Computed values

With PBE+D3(BJ), we obtain for a neutral Se monovacancy (site 4 of 10) in hafnium tantalum titanium selenide (Hf2Ta2TiSe10) in P3m1, no. 156 (45-site supercell, all Δμ = 0 relative to the elemental phases) a defect formation energy of 3.4 eV.

With r2SCAN+D3(BJ), we obtain for a neutral Si-on-Hf antisite in HfSiO4 in I41/amd (36-atom cell, from the pure elements) (remark: doubtful: it includes the strain energy of another functional's geometry) a defect formation energy of 7.4 eV.

Calculations on a neutral Ta-on-Sb antisite (site 1 of 2) in Ta3Mn3Sb2 in Pmm2 (32-atom cell, from the pure elements) with MACE-MPA-0 (machine-learned potential) yield a defect formation energy of 0.1 eV.

With DFT-PBE, we obtain for a neutral Pb vacancy in Ba3HfPb2O9 in P4/mmm (30-atom cell, from the pure elements) a defect formation energy of 7.5 eV.

With MACE-MPA-0 (machine-learned potential), we obtain for a neutral Te-on-W antisite (site 2 of 4) in W4SeTe7 in Pm (24-atom cell, from the pure elements) (remark: doubtful: it includes the strain energy of another functional's geometry) a defect formation energy of 2.7 eV.

Calculations on neutral antisite Pd on the Te sublattice in Pd2TeSe3 in P2_1, no. 4 (24-site supercell, all Δμ = 0 relative to the elemental phases) with PET-OMat-S (machine-learned potential) yield a defect formation energy of 1.6 eV.

Calculations on a neutral Se monovacancy in Tl2Ga2SeTe3 in Fmm2, no. 42 (32-site supercell, all Δμ = 0 relative to the elemental phases) with DFT-PBEsol yield a defect formation energy of 2.2 eV.

With DFT-PBEsol, we obtain for a neutral Nb-on-Ta antisite in TaNbN2 in P-6m2 (36-atom cell, from the pure elements) a defect formation energy of 0.0 eV.

With PET-OMAD-S (machine-learned potential), we obtain for a neutral Se-on-Te antisite in a sheet of Sb2Se2Te (35-atom cell, from the pure elements) a defect formation energy of -0.2 eV.

Calculations on a neutral O interstitial defect in zirconium tantalum carbide (ZrTa4C5) in C2/m, no. 12 (30-site supercell, all Δμ = 0 relative to the elemental phases) with DFT-PBE (remark: doubtful: it includes the strain energy of another functional's geometry) yield a defect formation energy of 1.8 eV.

With WC, we obtain for a neutral Ti monovacancy (site 1 of 2) in NZP-type CaTi4P6O24 (35-site supercell, all Δμ = 0 relative to the elemental phases) (remark: doubtful: it includes the strain energy of another functional's geometry) a defect formation energy of 17.2 eV.

Calculations on a neutral Al monovacancy (site 4 of 5) in GaAl5P3Sb3 in P1, no. 1 (24-site supercell, all Δμ = 0 relative to the elemental phases) with PET-MAD-S 1.6 (machine-learned potential) yield a defect formation energy of 2.2 eV.